Calculated properties

SrIr2In3 in Cmcm, orthorhombic, 193Ir Mössbauer spectrum; r²SCAN; ΔEQ(Ir): -2.49 mm/s; zz component of the Ir electric-field-gradient tensor in its principal axis system: -16.0 ×10²¹ V/m²; EFG asymmetry (Ir): 0.23
SrAu4As2 in P42/mnm, tetragonal, 197Au Mössbauer spectrum; r²SCAN; ΔEQ(Au): -0.94 mm/s; zz component of the Au electric-field-gradient tensor in its principal axis system: -8.58 ×10²¹ V/m²; EFG asymmetry (Au): 0.45